formula & system & method & remark & ¹⁷O quadrupolar coupling constant C_Q [MHz] \\
\hline
amorphous InGaZnO4 & O atom (bonded to 2 Ga and 1 Zn; 2.82 Å from the defect) at an O vacancy holding one H (charge +1; as H on metal; the missing O was bonded to 2 Ga and 1 Zn; nearest metals Ga at 1.9 Å, Zn at 2.4 Å, Ga at 2.9 Å, Ga at 3.0 Å and In at 3.5 Å) & HSE06 on r2SCAN geometries & such values missed their lab check; a learned potential made the glass & 5.93 \\